{"compound": "Sc5O6", "space_group": "C2/m", "method": "r2SCAN meta-GGA", "superconducting gap variation over the Fermi surface (r2SCAN) [%]": 36, "r2SCAN superconducting coherence length in the clean limit [nm]": 74, "defect-free London length λ_L with the r2SCAN functional [nm]": 54, "twice the first moment of the Eliashberg function α²F(ω) in r2SCAN [meV²]": 917, "logarithmic average phonon frequency ω_log in r2SCAN [meV]": 35.3, "J_d (clean limit) [MA/cm²]": 46}
{"compound": "Mo3C2", "space_group": "Pmn2_1", "method": "r2SCAN meta-GGA", "superconducting gap variation over the Fermi surface (r2SCAN) [%]": 35, "r2SCAN superconducting coherence length in the clean limit [nm]": 45, "defect-free London length λ_L with the r2SCAN functional [nm]": 63, "twice the first moment of the Eliashberg function α²F(ω) in r2SCAN [meV²]": 948, "logarithmic average phonon frequency ω_log in r2SCAN [meV]": 26.5}
{"compound": "HfTa2Nb5", "space_group": "R3m", "method": "r2SCAN meta-GGA", "superconducting gap variation over the Fermi surface (r2SCAN) [%]": 23, "r2SCAN superconducting coherence length in the clean limit [nm]": 20, "defect-free London length λ_L with the r2SCAN functional [nm]": 54, "twice the first moment of the Eliashberg function α²F(ω) in r2SCAN [meV²]": 271, "logarithmic average phonon frequency ω_log in r2SCAN [meV]": 13.1, "J_d (clean limit) [MA/cm²]": 174}